DFT results

## amorphous form of InGaZnO4, In atom (bonded to 5 O; 3.24 Å from the defect) at an O vacancy holding one H (charge +1; as H on metal; the missing O was bonded to 2 Ga and 1 Zn; nearest metals Ga at 1.8 Å, Zn at 2.0 Å, Ga at 2.8 Å, In at 2.9 Å and In at 3.4 Å)
LAK on r²SCAN geometries results
remark: such values missed their lab check, which had only other elements; a learned potential made the glass; includes a lasting rearrangement of the glass; the sign means little, as η is near 1
quadrupole coupling C_Q of ¹¹⁵In: 224 MHz

## α-cristobalite SiO2(101) with 4.9 single silanols per nm², reaction O-MoCl4* + N2H4 → O-MoCl3(NHNH2)* + HCl (co-reactant's ligand exchange; following O-H* + MoCl5 → O-MoCl4* + HCl; the grafted Mo is bonded to one O of the surface), 1.63 nm² cell
r²SCAN+rVV10 results
zero-point correction to the activation barrier (from the adsorbed state): -0.12 eV
zero-point correction to the transition-state energy (relative to the separated reactants): 0.01 eV
zero-point correction to the adsorption energy before reaction: 0.13 eV
zero-point correction to the reaction energy (from the separated reactants to the separated products): -0.11 eV